Crystal	System	Functional	Remark	C-H distance in the transition state (breaking bond) [Å]	Magnitude of the transition state's imaginary frequency (rigid slab) [cm-1]	Net Bader charge on the adsorbate in the transition state [e]	Zero-point correction to the forward barrier [eV]
the reaction Rh(cod)(Cp)* → Rh(cyclo[CCHCHCHCH])(cod)* + H* on Rh(211) precovered with 11.2 H per nm²	1.78 nm² cell, cod: 1,5-cyclooctadiene	rev-vdW-DF2	-	1.59	891	-0.12	-0.22
(CH3)2NNH2* → CH3N(CH2)NH2* + H* on Mo(110) already carrying 2.9 × 10¹⁴ (CH3)3CN/cm²	surface cell area 1.75 nm²	rev-vdW-DF2	-	1.41	1061	-0.32	-0.13
surface reaction HCOOH* → COOH* + H* over Ru(0001) at a chd coverage of 1.9 per nm²	1.59 nm² cell, chd: 1,3-cyclohexadiene	rev-vdW-DF2	-	1.35	270	-0.61	-0.12
reaction Ir(cod)(Cp)* → Ir(cyclo[CCH2CH2CHCHCH2CH2CH])(Cp)* + H* on Ir(111) precovered with 7.4 O per nm²	1.61 nm² cell, cod: 1,5-cyclooctadiene	rev-vdW-DF2	the barrier may be too high, as the path starts above the reactants' lowest state	1.77	775	0.38	-0.22
reaction Cu(P(CH3)3)(Cp)* → Cu(cyclo[CCHCHCHCH])(P(CH3)3)* + H* on Cu(111)	-	rev-vdW-DF2	-	1.77	1024	-0.18	-0.16
conversion of the ring species cyclo[CH2CH2CH2CH2CHCH]* to cyclo[CH2CH2CH2CHCHCH]* with release of H* onto Al/Ru-terminated RuAl(110)	-	rev-vdW-DF2	-	1.43	609	-0.33	-0.14
reaction Co(acac)2* → Co(CH3C(O)CHC(CH2)O)(acac)* + H* on Si-terminated CoSi2(111) precovered with 2.7 acac per nm²	1.49 nm² cell, acac: acetylacetonate	rev-vdW-DF2	the barrier may be far too high, as the path may not begin at the reactant's lowest pose; the surface itself rearranges; the layer rearranges into a higher form than its reference, and a lower one may exist; the search may have missed a lower arrangement of the layer	1.69	1009	-0.54	-0.20
CHCHCHC_ads → CCHCHC_ads + H_ads on aluminum-terminated Ni2Al3(10-11)	-	rev-vdW-DF2	-	1.67	1134	-4.05	-0.19
dissociation of adsorbed Ni(CH2CHCH2)2 into Ni(CH2CHCH2)(CH2CHCH)* and H* on the Al/Ni-terminated (110) surface of NiAl at a H precoverage of 10.7 nm⁻²	surface cell area 0.94 nm²	rev-vdW-DF2	the layer rearranges into a higher form than its reference, and a lower one may exist	1.84	319	-1.62	-0.19
reaction TaCp2* → Ta(cyclo[CCHCHCHCH])(Cp)* + H* on N-terminated ε-TaN(10-11)	-	rev-vdW-DF2	the barrier may be too low, as DFT didn't follow the whole path; the barrier may be far too high, as the path may not begin at the reactant's lowest pose	1.30	517	-0.51	-0.21
reaction Co(iPr-amd)2* → Co(CH3CH(CH3)NC(CH3)NC(CH3)CH3)(iPr-amd)* + H* on Co/Si-terminated CoSi(100) precovered with 3.8 I per nm²	1.56 nm² cell, iPr-amd: N,N'-diisopropylacetamidinate	rev-vdW-DF2	the program warned about an electronic state; the search may have missed a lower arrangement of the layer	1.82	202	0.62	-0.15
reaction NiCp(NO)* → Ni(cyclo[CCHCHCHCH])(NO)* + H* on Si-terminated NiSi2(111) precovered with 5.2 CH3 per nm²	surface cell area 1.15 nm²	rev-vdW-DF2	-	1.52	1125	-0.87	-0.19
conversion of the ring species cyclo[C(CH3)CH2CH2CH2CH2]* to cyclo[C(CH3)CH2CH2CH2CH]* with release of H* onto Hf/N-terminated HfN(100)	-	rev-vdW-DF2	-	1.83	638	-0.71	-0.14
C2H5(ads) → C2H4(ads) + H(ads) on HfSi(210) (Si termination, b < c < a setting)	-	rev-vdW-DF2	-	1.60	681	-0.51	-0.15
the reaction CH3CH(CH3)NCHCHNC(CH3)CH3* → CH3CH(CH3)NCHCNC(CH3)CH3* + H* on Ni(111)	-	rev-vdW-DF2	-	1.64	874	-0.57	-0.16
reaction Ni(EtCp)2* → Ni(cyclo[C(CHCH3)CHCHCHCH])(EtCp)* + H* on Ni/Si-terminated NiSi(111) precovered with 5.2 Cl per nm²	surface cell area 1.54 nm²	rev-vdW-DF2	the layer rearranges into a higher form than its reference, and a lower one may exist; the search may have missed a lower arrangement of the layer	1.89	78	-0.67	-0.15